DFT results

Q: What does scalar-relativistic MP2 give for a free pair of neutral oxygen and argon atoms (lowest electronic state found, spin-unrestricted) (remark: unlike r2SCAN's)?
A: The number of spin-up minus spin-down electrons with the atoms 0.15 Å apart is 0.00, the number of spin-up minus spin-down electrons with the atoms 0.2 Å apart is 0.00, the number of spin-up minus spin-down electrons with the atoms 0.25 Å apart is 0.00, the number of spin-up minus spin-down electrons with the atoms 0.3 Å apart is 0.00 and the number of spin-up minus spin-down electrons with the atoms 0.35 Å apart is 0.00.

Task: estimate the scalar-relativistic Hartree-Fock result for an isolated pair of neutral Br and Nb atoms (lowest electronic state found, spin-unrestricted) (remark: unlike r2SCAN's).
Answer: number of spin-up minus spin-down electrons with the atoms 1.1 Å apart 2, number of spin-up minus spin-down electrons with the atoms 1.2 Å apart 6, number of spin-up minus spin-down electrons with the atoms 1.3 Å apart 4, number of spin-up minus spin-down electrons with the atoms 1.4 Å apart 2, number of spin-up minus spin-down electrons with the atoms 1.5 Å apart 2 and number of spin-up minus spin-down electrons with the atoms 1.6 Å apart 4

Task: estimate the scalar-relativistic r2SCAN result for the Ne–Ne pair (neutral atoms, isolated) (lowest electronic state found, spin-unrestricted).
Answer: number of spin-up minus spin-down electrons with the atoms 0.1 Å apart 2, number of spin-up minus spin-down electrons with the atoms 0.15 Å apart 0.00, number of spin-up minus spin-down electrons with the atoms 0.2 Å apart 0.00, number of spin-up minus spin-down electrons with the atoms 0.25 Å apart 2, number of spin-up minus spin-down electrons with the atoms 0.3 Å apart 4 and number of spin-up minus spin-down electrons with the atoms 0.35 Å apart 4

Task: estimate the scalar-relativistic PBE0 result for a free pair of neutral beryllium and chromium atoms (lowest electronic state found, spin-unrestricted) (remark: unlike r2SCAN's).
Answer: number of spin-up minus spin-down electrons with the atoms 0.45 Å apart 2, number of spin-up minus spin-down electrons with the atoms 0.5 Å apart 2, number of spin-up minus spin-down electrons with the atoms 0.6 Å apart 2, number of spin-up minus spin-down electrons with the atoms 0.7 Å apart 2, number of spin-up minus spin-down electrons with the atoms 0.8 Å apart 2 and number of spin-up minus spin-down electrons with the atoms 0.9 Å apart 2

Task: estimate the scalar-relativistic r2SCAN result for a free pair of neutral silicon and molybdenum atoms (lowest electronic state found, spin-unrestricted) (remark: spin-contaminated, so the true ground state's may differ).
Answer: number of spin-up minus spin-down electrons with the atoms 2 Å apart 4 and number of spin-up minus spin-down electrons with the atoms 2.2 Å apart 4

Q: What does scalar-relativistic r2SCAN give for a free pair of neutral lithium and lutetium atoms (lowest electronic state found, spin-unrestricted)?
A: The number of spin-up minus spin-down electrons with the atoms 1.5 Å apart is 2, the number of spin-up minus spin-down electrons with the atoms 1.6 Å apart is 2, the number of spin-up minus spin-down electrons with the atoms 1.8 Å apart is 2, the number of spin-up minus spin-down electrons with the atoms 2 Å apart is 2, the number of spin-up minus spin-down electrons with the atoms 2.2 Å apart is 2 and the number of spin-up minus spin-down electrons with the atoms 2.4 Å apart is 2.

Q: What does scalar-relativistic MP2 give for a free pair of neutral argon and technetium atoms (lowest electronic state found, spin-unrestricted) (remark: unlike r2SCAN's)?
A: The number of spin-up minus spin-down electrons with the atoms 0.35 Å apart is 1 and the number of spin-up minus spin-down electrons with the atoms 1.2 Å apart is 1.

Task: estimate the scalar-relativistic Hartree-Fock result for a free pair of neutral oxygen and molybdenum atoms (lowest electronic state found, spin-unrestricted) (remark: unlike r2SCAN's).
Answer: number of spin-up minus spin-down electrons with the atoms 0.7 Å apart 2 and number of spin-up minus spin-down electrons with the atoms 1.4 Å apart 4

Task: estimate the scalar-relativistic r2SCAN result for a free pair of neutral carbon and barium atoms (lowest electronic state found, spin-unrestricted).
Answer: number of spin-up minus spin-down electrons with the atoms 1.6 Å apart 0.00, number of spin-up minus spin-down electrons with the atoms 1.8 Å apart 0.00 and number of spin-up minus spin-down electrons with the atoms 2 Å apart 2

Q: What does scalar-relativistic MP2 give for a free pair of neutral yttrium and barium atoms (lowest electronic state found, spin-unrestricted) (remark: less sure, as one determinant describes the pair poorly; unlike r2SCAN's)?
A: The number of spin-up minus spin-down electrons with the atoms 2.2 Å apart is 1 and the number of spin-up minus spin-down electrons with the atoms 2.4 Å apart is 1.

Task: estimate the scalar-relativistic Hartree-Fock result for a free pair of neutral neon and hafnium atoms (lowest electronic state found, spin-unrestricted) (remark: unlike r2SCAN's).
Answer: number of spin-up minus spin-down electrons with the atoms 1.4 Å apart 2, number of spin-up minus spin-down electrons with the atoms 1.5 Å apart 2 and number of spin-up minus spin-down electrons with the atoms 1.6 Å apart 2

Q: What does scalar-relativistic CCSD(T) give for a free pair of neutral nitrogen and scandium atoms (lowest electronic state found, spin-unrestricted) (remark: the basis may hold a barely bound electron too tightly; unlike r2SCAN's)?
A: The number of spin-up minus spin-down electrons with the atoms 0.5 Å apart is 2.

Task: estimate the scalar-relativistic LDA result for a free pair of neutral calcium and titanium atoms (lowest electronic state found, spin-unrestricted) (remark: unlike r2SCAN's).
Answer: number of spin-up minus spin-down electrons with the atoms 0.35 Å apart 0.00 and number of spin-up minus spin-down electrons with the atoms 0.9 Å apart 2

Q: What does scalar-relativistic r2SCAN give for an isolated pair of neutral Br and Pd atoms (lowest electronic state found, spin-unrestricted)?
A: The number of spin-up minus spin-down electrons with the atoms 1.4 Å apart is 1, the number of spin-up minus spin-down electrons with the atoms 1.5 Å apart is 1, the number of spin-up minus spin-down electrons with the atoms 1.6 Å apart is 1, the number of spin-up minus spin-down electrons with the atoms 1.8 Å apart is 1, the number of spin-up minus spin-down electrons with the atoms 2 Å apart is 1 and the number of spin-up minus spin-down electrons with the atoms 2.2 Å apart is 1.

Q: What does scalar-relativistic r2SCAN give for a free pair of neutral silicon and silver atoms (lowest electronic state found, spin-unrestricted)?
A: The number of spin-up minus spin-down electrons with the atoms 0.2 Å apart is 1, the number of spin-up minus spin-down electrons with the atoms 0.25 Å apart is 1, the number of spin-up minus spin-down electrons with the atoms 0.3 Å apart is 1, the number of spin-up minus spin-down electrons with the atoms 0.35 Å apart is 1, the number of spin-up minus spin-down electrons with the atoms 0.4 Å apart is 1 and the number of spin-up minus spin-down electrons with the atoms 0.45 Å apart is 1.

Task: estimate the scalar-relativistic Hartree-Fock result for a free pair of neutral strontium and antimony atoms (lowest electronic state found, spin-unrestricted) (remark: unlike r2SCAN's).
Answer: number of spin-up minus spin-down electrons with the atoms 0.35 Å apart 5, number of spin-up minus spin-down electrons with the atoms 0.45 Å apart 5 and number of spin-up minus spin-down electrons with the atoms 2.6 Å apart 3

Q: What does scalar-relativistic r2SCAN give for a free pair of neutral xenon and iridium atoms (lowest electronic state found, spin-unrestricted)?
A: The number of spin-up minus spin-down electrons with the atoms 0.9 Å apart is 1, the number of spin-up minus spin-down electrons with the atoms 1 Å apart is 1, the number of spin-up minus spin-down electrons with the atoms 1.1 Å apart is 1, the number of spin-up minus spin-down electrons with the atoms 1.2 Å apart is 1, the number of spin-up minus spin-down electrons with the atoms 1.3 Å apart is 1 and the number of spin-up minus spin-down electrons with the atoms 1.4 Å apart is 1.

Task: estimate the scalar-relativistic MP2 result for a free pair of neutral titanium and bromine atoms (lowest electronic state found, spin-unrestricted) (remark: unlike r2SCAN's).
Answer: number of spin-up minus spin-down electrons with the atoms 1 Å apart 1 and number of spin-up minus spin-down electrons with the atoms 2 Å apart 1

Task: estimate the scalar-relativistic PBE0 result for a free pair of neutral manganese and germanium atoms (lowest electronic state found, spin-unrestricted) (remark: unlike r2SCAN's).
Answer: number of spin-up minus spin-down electrons with the atoms 1.3 Å apart 5 and number of spin-up minus spin-down electrons with the atoms 1.4 Å apart 3

Q: What does scalar-relativistic r2SCAN give for a free pair of neutral krypton and xenon atoms (lowest electronic state found, spin-unrestricted)?
A: The number of spin-up minus spin-down electrons with the atoms 3.5 Å apart is 0.00 and the number of spin-up minus spin-down electrons with the atoms 3.75 Å apart is 0.00.

Task: estimate the scalar-relativistic LDA result for a free pair of neutral beryllium and potassium atoms (lowest electronic state found, spin-unrestricted) (remark: unlike r2SCAN's).
Answer: number of spin-up minus spin-down electrons with the atoms 0.4 Å apart 1, number of spin-up minus spin-down electrons with the atoms 0.7 Å apart 1, number of spin-up minus spin-down electrons with the atoms 1.1 Å apart 1, number of spin-up minus spin-down electrons with the atoms 1.2 Å apart 1, number of spin-up minus spin-down electrons with the atoms 1.3 Å apart 1 and number of spin-up minus spin-down electrons with the atoms 1.4 Å apart 1

Task: estimate the scalar-relativistic Hartree-Fock result for a free pair of neutral argon and vanadium atoms (lowest electronic state found, spin-unrestricted) (remark: unlike r2SCAN's).
Answer: number of spin-up minus spin-down electrons with the atoms 2.6 Å apart 3 and number of spin-up minus spin-down electrons with the atoms 2.8 Å apart 3

Q: What does scalar-relativistic MP2 give for a free pair of neutral bromine and osmium atoms (lowest electronic state found, spin-unrestricted) (remark: unlike r2SCAN's)?
A: The number of spin-up minus spin-down electrons with the atoms 1.5 Å apart is 1.

Q: What does scalar-relativistic MP2 give for a free pair of neutral boron and fluorine atoms (lowest electronic state found, spin-unrestricted) (remark: unlike r2SCAN's)?
A: The number of spin-up minus spin-down electrons with the atoms 0.25 Å apart is 0.00 and the number of spin-up minus spin-down electrons with the atoms 0.4 Å apart is 2.